Simulation summary

## MnFeP₂Se₆, freestanding sheet
DFT (PBE) results
ionization potential: 4.89 eV

## ordered Ga₀.₅Al₀.₅N [P3m1], (0001) biaxial strain, ε = -2%
GLLB-SC results
mean electron effective mass: 0.27 electron masses